Calculated properties

1. gas-phase EI fragmentation pathway BCl$_2$(NC$_4$H$_8$) + e⁻ → [BCl$_2$]⁺ + NC$_4$H$_8$ + 2e⁻, ligand: pyrrolidino: ωB97M-V//ωB97X-D3(BJ) (remark: not checked against measurements) E$_{th}$ (thermochemical, 0 K) 12.67 eV
2. gas-phase dissociative electron attachment e⁻ + P(NHMe)3 → P(NHMe)2⁻ + NHMe: CCSD(T)//ωB97X-D3(BJ) (remark: not checked against measurements) E$_{th}$ (thermochemical, 0 K) 2.73 eV